1. monoclinic MoAl31Sb8As24 in Cm, no. 8: r2SCAN+rVV10 maximum on-site magnetic moment 1.86 μ_B, saturation magnetisation μ_0M_s 0.00 T, ferromagnetic stabilization energy relative to the lowest competing magnetic order -2 meV per magnetic atom
2. orthorhombic Cu2FeO4 in Imma, no. 74: r2SCAN+U+rVV10 maximum on-site magnetic moment 3.98 μ_B, saturation magnetisation μ_0M_s 0.00 T, ferromagnetic stabilization energy relative to the lowest competing magnetic order -36 meV per magnetic atom
3. monoclinic ZnMn15O4F24 in Cm, no. 8: r2SCAN+U (remark: the magnetic order is undecided) maximum on-site magnetic moment 4.22 μ_B, saturation magnetisation μ_0M_s 0.11 T, ferromagnetic stabilization energy relative to the lowest competing magnetic order -22 meV per magnetic atom
4. orthorhombic CuCrVS4 in Imma, no. 74: r²SCAN maximum on-site magnetic moment 2.74 μ_B, saturation magnetisation μ_0M_s 0.39 T, magnitude of the spin polarization at the Fermi level 81 %, ferromagnetic stabilization energy relative to the lowest competing magnetic order 26 meV per magnetic atom
5. monoclinic TmIrO4 in P2/c, no. 13: r²SCAN (remark: 4f moments left out) maximum on-site magnetic moment 0.72 μ_B, saturation magnetisation μ_0M_s 0.00 T, magnitude of the spin polarization at the Fermi level 0.00 %, ferromagnetic stabilization energy relative to the lowest competing magnetic order -28 meV per magnetic atom
6. Mg2VO4 in I4/mmm: r2SCAN+U (remark: the magnetic order is undecided) maximum on-site magnetic moment 0.75 μ_B, saturation magnetisation μ_0M_s 0.00 T
7. tetragonal GdCoAl5 in P4/mmm, no. 123: r2SCAN+rVV10 maximum on-site magnetic moment 7.13 μ_B, saturation magnetisation μ_0M_s 0.00 T, magnitude of the spin polarization at the Fermi level 0.00 %, ferromagnetic stabilization energy relative to the lowest competing magnetic order -31 meV per magnetic atom
8. triclinic Y7RhZr8N16 in P-1, no. 2: r²SCAN maximum on-site magnetic moment 1.48 μ_B, saturation magnetisation μ_0M_s 0.00 T, magnitude of the spin polarization at the Fermi level 0.00 %, ferromagnetic stabilization energy relative to the lowest competing magnetic order -5 meV per magnetic atom
9. NiAs-type MnSb: r2SCAN+rVV10 maximum on-site magnetic moment 3.83 μ_B, saturation magnetisation μ_0M_s 1.01 T, magnitude of the spin polarization at the Fermi level 1 %, ferromagnetic stabilization energy relative to the lowest competing magnetic order 81.1 meV per magnetic atom [measured: ordered moment 3.3 μB (NiAs type, powder, for Mn, 293 K, magnetic form factor extrapolated to zero scattering vector, neutron diffraction), saturation magnetisation 0.892 T (298 K)]
10. 2H-LaBr2: r2SCAN+rVV10 (remark: the magnetic order is undecided) maximum on-site magnetic moment 0.34 μ_B, saturation magnetisation μ_0M_s 0.00 T, ferromagnetic stabilization energy relative to the lowest competing magnetic order 0.0 meV per magnetic atom
11. monoclinic Y2CoSi2 in C2/m, no. 12: r²SCAN (remark: the magnetic order is undecided) maximum on-site magnetic moment 0.93 μ_B, saturation magnetisation μ_0M_s 0.16 T, magnitude of the spin polarization at the Fermi level 28 %, ferromagnetic stabilization energy relative to the lowest competing magnetic order 2 meV per magnetic atom
12. orthorhombic La2Ag3 in Cmcm, no. 63: r²SCAN (remark: the magnetic order is undecided) maximum on-site magnetic moment 0.12 μ_B, saturation magnetisation μ_0M_s 0.02 T, magnitude of the spin polarization at the Fermi level 10 %
13. orthorhombic Pr5PdSb2 in Pnma, no. 62: r2SCAN+rVV10 (remark: 4f moments left out; the magnetic order is undecided) maximum on-site magnetic moment 0.08 μ_B, saturation magnetisation μ_0M_s 0.03 T, magnitude of the spin polarization at the Fermi level 21 %, ferromagnetic stabilization energy relative to the lowest competing magnetic order 2 meV per magnetic atom
14. TlNiS in P4/nmm: r2SCAN+rVV10 (remark: the magnetic order is undecided) maximum on-site magnetic moment 0.31 μ_B, saturation magnetisation μ_0M_s 0.08 T, magnitude of the spin polarization at the Fermi level 18 %, ferromagnetic stabilization energy relative to the lowest competing magnetic order 1 meV per magnetic atom
15. rhombohedral Ho3CrO6 in R-3, no. 148: r2SCAN+U (remark: 4f moments left out; the magnetic order is undecided) maximum on-site magnetic moment 2.51 μ_B, saturation magnetisation μ_0M_s 0.26 T, ferromagnetic stabilization energy relative to the lowest competing magnetic order 0.0 meV per magnetic atom
16. triclinic Pt7Sn8MoS8 in P1, no. 1: r²SCAN maximum on-site magnetic moment 1.11 μ_B, saturation magnetisation μ_0M_s 0.00 T, ferromagnetic stabilization energy relative to the lowest competing magnetic order -20 meV per magnetic atom